DFT results

- TiN(111), with a full layer of O in the places of the next N, and H on one O in three, reaction O-H* + MoO2Cl2 → O-MoOCl2(OH)*, 0.93 nm² cell: r2SCAN+rVV10 (remark: this method missed its lab check on barriers; crowded by its periodic images; the adsorbed molecule is an ion) activation barrier from the adsorbed state 0.00 eV
- gas-phase reaction Sn(OH)3 → Sn(OH)2 + OH: a collision-limit estimate on ωB97M-V//PBE0-D3(BJ) (remark: not checked against measurements) log₁₀ of the upper-bound high-pressure-limit rate coefficient in s⁻¹ at 200 °C -2.9, log₁₀ of the upper-bound high-pressure-limit rate coefficient in s⁻¹ at 300 °C 0.5, log₁₀ of the upper-bound high-pressure-limit rate coefficient in s⁻¹ at 400 °C 2.9
- clean NiSi(010) (Pnma setting, b the shortest axis), C atom (in C4H10AlO; bonded to H, O and 2 C) of reacted AlMe2(OiPr) (split into C4H10AlO (on Ni and Si) and CH3 (on Si)), at a coverage of 0.44/nm²: r2SCAN on r2SCAN+rVV10 geometries (remark: the thin slab distorts; the surface is metastable, as it has a lower form; other products may be lower) Bader atomic charge q(C) in the electronic ground state 0.44 e, Bader atomic charge q(C) in the core-hole final state, hole charge counted -0.62 e, number of electrons gained by the adsorbate on core-hole formation from Bader analysis, which overestimates the charge transfer 0.46
- the reaction SiI2* → SiI* + I* on Si-terminated Mo3Si(110): rev-vdW-DF2 (remark: not checked against measurements) reaction energy at infinite separation of the adsorbed species 0.02 eV
- RhSi in Pnma, No. 62, Ge-for-Rh substitution: RPBE + defect scattering theory (remark: not checked against measurements; only the initial slope, as a whole at.% may add far less; may not be converged with the cell's size) isotropic average of the dilute-limit defect resistivity per at.% 199 μΩ cm per at.%
- OH-terminated α-cristobalite SiO2(101) with 4.9 single Si-OH groups per nm², band of the O-H stretch of weakly hydrogen-bonded OH bonded to Si (3 modes per cell) at the reacting site before the step O-H* + Hf(OMe)4 → O-Hf(OMe)3* + MeOH, 1.6 nm² per periodic cell: GGA-PBEsol (remark: such values missed their lab check in r2SCAN+rVV10) harmonic band position averaged over modes with intensities as weights 3490 1/cm
- bare Si(001)-2×1 surface with one Sb atom buried just below the reaction site, reaction SiH2Cl2(g) → SiHCl2* + H* (dissociative adsorption) at the two atoms of one dimer (bare Si and bare Si), in-plane supercell area 2.36 nm²: rev-vdW-DF2//r2SCAN+rVV10 (remark: not checked against measurements) adsorption energy of the reactant before it reacts (negative values mean binding) -0.30 eV, E(product) − E(separated reactants) -1.91 eV
- amorphous 1:4:1 indium-gallium-zinc oxide, O atom (bonded to 2 Ga and 1 Zn; 3.95 Å from the defect) at interstitial H (charge -1; as a hydroxyl; nearest metals Ga at 2.4 Å, Ga at 2.4 Å, Ga at 2.5 Å, In at 2.7 Å and In at 2.9 Å): r²SCAN (remark: not checked against measurements; a learned potential made the glass; metals trap two of the electrons, and in HSE06 such forms are almost never as stable as charge +1; includes a lasting rearrangement of the glass; without the cell's charged background, about 0.2 eV higher per unit of positive charge; with the core hole its sign may differ) initial-state O 1s core-level binding energy shift relative to the O average in the defect-free film -0.20 eV, ΔE_B(O 1s, initial state) with respect to the same site in the defect-free cell -0.10 eV